{"formula": "monoclinic ZrO2", "sg": "P2_1/c, no. 14", "case": "threefold O site", "xc": "r2SCAN", "smallest eigenvalue of the on-site force-constant matrix of O [eV/Å²]": 4.5, "middle eigenvalue of the on-site force-constant matrix of O [eV/Å²]": 13.3, "O self-force constant along the stiffest principal axis [eV/Å²]": 23.7}
{"formula": "zinc-blende GaAs", "sg": "F-43m", "case": "O on As's site, neutral, 1 unpaired electron, O relaxed off the site", "xc": "PBEsol", "remark": "rough, as it relaxed to another structure than r2SCAN's; that move may be an artifact of one k-point", "smallest eigenvalue of the on-site force-constant matrix of O [eV/Å²]": 3.4, "middle eigenvalue of the on-site force-constant matrix of O [eV/Å²]": 3.4, "O self-force constant along the stiffest principal axis [eV/Å²]": 5.9}
{"formula": "B3 AlSb", "case": "interstitial O atom, charge -2", "xc": "r2SCAN", "smallest eigenvalue of the on-site force-constant matrix of O [eV/Å²]": 4.7, "middle eigenvalue of the on-site force-constant matrix of O [eV/Å²]": 17.4, "O self-force constant along the stiffest principal axis [eV/Å²]": 17.4}
{"formula": "alpha-Ga2O3", "sg": "R-3c, no. 167", "xc": "r2SCAN", "smallest eigenvalue of the on-site force-constant matrix of O [eV/Å²]": 9.3, "middle eigenvalue of the on-site force-constant matrix of O [eV/Å²]": 15.6, "O self-force constant along the stiffest principal axis [eV/Å²]": 21.4}
{"formula": "C", "sg": "Fd-3m", "case": "O on C's site, neutral, 2 unpaired electrons", "xc": "HSE06", "remark": "from a small supercell, whose images affect the defect strongly", "smallest eigenvalue of the on-site force-constant matrix of O [eV/Å²]": 16.7, "middle eigenvalue of the on-site force-constant matrix of O [eV/Å²]": 33.9, "O self-force constant along the stiffest principal axis [eV/Å²]": 45.1}
{"formula": "zinc-blende InP", "case": "O at the P position, charge +1", "xc": "HSE06", "diagonal element of the isotropic on-site force-constant matrix of O [eV/Å²]": 5.2}